First-principles data

With vdW-DF-cx, we obtain for orthorhombic TaSbS5 (Amm2, no. 38) (remark: doubtful) an average DOS within approximately ±0.2 eV of the Fermi level of 0.269 states/eV per atom. Calculations on a sheet of WMoSeS2Te (+0.8% uniaxial strain along a shortest lattice vector) with GGA-PBEsol yield an E_strain of 0.667 meV atom⁻¹ and a uniaxial stress (tension positive) of 0.948 N/m.